Computed values

r²SCAN gives P at a Σ = 13 (510)[001] symmetric tilt GB in body-centred cubic Mo (substitutional at the most compressed Mo site, one solute per 0.76 nm²) (remark: this method missed its lab check) an energy change on moving the solute from a substitutional site in bulk Mo to the segregation site of -1.12 eV.